Simulation summary

Crystal, Space group, System, Functional, Mean distance to the nearest neighbour [Å], Distance between the film's outermost nuclei [Å], Shortest distance between two atoms [Å]
(110) CoNbO4 surface, "C2/m, No. 12", 10.8 Å slab, GGA-PBEsol, 1.844, 9.824, 1.790
(11-20) In4NAs3 surface, "R3m, No. 160", 4.1 Å slab, DFT-LDA, 2.370, 2.938, 2.054
(11-20) Cd5S3Se2 surface, "R3m, No. 160", 4.2 Å slab, GGA-PBEsol, 2.475, 2.739, 2.447
(001) ReSTe surface, "F-43m, No. 216", 10.0 Å slab, GGA-PBEsol, 2.454, 8.113, 2.276